Calculated properties

* NbMoSe4 (P-6m2), +1.5% biaxial strain in the (0001) plane: rev-vdW-DF2 density of electronic states g(E) within roughly 0.2 eV on either side of the Fermi level 0.488 states/eV per atom, elastic strain energy 5.302 meV per atom, mean in-plane stress σ_∥ (positive = tensile) 2.814 GPa
* NiAs-type BiNi, uniaxial strain ∥ [0001]: +2%, transverse dimensions constant: DFT-LDA density of electronic states g(E) within roughly 0.2 eV on either side of the Fermi level 0.652 states/eV per atom, avg. Fermi velocity v_F 6.079 10⁵ m/s, elastic strain energy 3.950 meV per atom, uniaxial stress (tension positive) 3.216 GPa
* TaBaO3 (Pm-3m, no. 221), (111) plane strained biaxially by +3%: PW91 density of electronic states g(E) within roughly 0.2 eV on either side of the Fermi level 0.259 states/eV per atom
* rock-salt SnSb (Fm-3m): DFT (PBEsol) density of electronic states g(E) within roughly 0.2 eV on either side of the Fermi level 0.431 states/eV per atom, avg. Fermi velocity v_F 13.88 10⁵ m/s
* AlTi (Pm-3m, no. 221), at the lattice parameters of TiCu: DFT (PBE) density of electronic states g(E) within roughly 0.2 eV on either side of the Fermi level 1.030 states/eV per atom, avg. Fermi velocity v_F 2.910 10⁵ m/s
* SnPbZrNbO6 (P4mm), at 5 GPa: DFT-LDA (remark: doubtful) density of electronic states g(E) within roughly 0.2 eV on either side of the Fermi level 0.192 states/eV per atom
* NiCoFe2 (P2/m, no. 10), +2% uniaxial deformation along [010]: DFT (PBEsol) density of electronic states g(E) within roughly 0.2 eV on either side of the Fermi level 0.964 states/eV per atom, avg. Fermi velocity v_F 2.709 10⁵ m/s, degree of spin polarisation around E_F -60.97 %, largest single-site spin moment (m_max) 2.513 Bohr magnetons, elastic strain energy 1.742 meV per atom, uniaxial stress (tension positive) 3.145 GPa
* VTiC2 (R-3m, no. 166): LDA (VWN) density of electronic states g(E) within roughly 0.2 eV on either side of the Fermi level 0.422 states/eV per atom, avg. Fermi velocity v_F 4.028 10⁵ m/s